Calculated properties

1. AgCu8 (No. 139): r²SCAN mean atomic volume 12.1 Å^3/atom
2. Au2SnSTe2 (P3m1): optB88-vdW enthalpy of formation -0.13 eV per atom